With harmonic transition-state theory on optB88-vdW//rev-vdW-DF2, we obtain for (CH3)3CNH2* → (CH3)3CNH* + H* on Mo(110) precovered with 1.8 CH2CHCHCH2/nm² (1.12 nm² surface supercell) (remark: the same calculation in rev-vdW-DF2 missed its lab check on clean surfaces' barriers; the layer has a lower arrangement that the search missed; may be too fast, as any rise to the separated fragments isn't counted) a decadic logarithm of the forward rate coefficient in s⁻¹ at 200 °C of 7.2, a decadic logarithm of the forward rate coefficient in s⁻¹ at 300 °C of 8.2 and a decadic logarithm of the forward rate coefficient in s⁻¹ at 400 °C of 8.9.
Calculations on the reaction Ru(MeCp)2* → Ru(cyclo[C(CH2)CHCHCHCH])(MeCp)* + H* on Ru(0001) precovered with 7.5 CO per nm² (1.59 nm² surface supercell) with harmonic transition-state theory on rev-vdW-DF2 (remark: this method missed its lab check on clean surfaces' barriers; may be too fast, as any rise to the separated fragments isn't counted) yield a decadic logarithm of the forward rate coefficient in s⁻¹ at 200 °C of 10.2, a decadic logarithm of the forward rate coefficient in s⁻¹ at 300 °C of 10.7 and a decadic logarithm of the forward rate coefficient in s⁻¹ at 400 °C of 11.0.
With harmonic transition-state theory on rev-vdW-DF2, we obtain for the reaction IrCl(CO)3* + O* → IrCl(CO)2* + CO2* on Ir(111) precovered with 7.8 O per nm² (1.03 nm² cell) (remark: this method missed its lab check on clean surfaces' barriers; the barrier may be too high, as the path starts above the reactants' lowest state; the layer rearranges into a higher form than its reference, and a lower one may exist; the barrier may be too low, as DFT didn't follow the whole path; a lower path may have been missed; DFT didn't follow the whole path; may be too fast, as any rise to the separated fragments isn't counted) a log10 of the forward rate constant in s⁻¹ at 200 °C, per site at unit coverages of 1.0, a log10 of the forward rate constant in s⁻¹ at 300 °C, per site at unit coverages of 3.2 and a log10 of the forward rate constant in s⁻¹ at 400 °C, per site at unit coverages of 4.7.
With harmonic transition-state theory on optB88-vdW//rev-vdW-DF2, we obtain for the elementary step Rh(CH2CHCH2)3* + O* → Rh(CH2CHCH2)2* + CH2CH(CH2)O* on Rh(100) (remark: the same calculation in rev-vdW-DF2 missed its lab check on barriers; a bond is so stretched that an adsorbate may be little more than its pieces; the barrier may be far too high, as the path may not begin at the reactant's lowest pose; the path may not begin at the reactant's pose; DFT didn't follow the whole path) a log10 of the forward rate constant in s⁻¹ at 200 °C, per site at unit coverages of 0.1, a log10 of the forward rate constant in s⁻¹ at 300 °C, per site at unit coverages of 2.2 and a log10 of the forward rate constant in s⁻¹ at 400 °C, per site at unit coverages of 3.7.